Simulation summary

At the GGA-PBEsol level, Y5CN4 (R-3m) shows a ΔHf of -1.5 eV atom⁻¹.